Calculated properties

gas-phase dissociative electron attachment e⁻ + Zn(SMe)2 → Zn(SMe)⁻ + SMe
functional: PBE0-D3(BJ)//ωB97X-D3(BJ)
remark: not checked against measurements
reaction threshold energy from thermochemistry at 0 K: 1.62 eV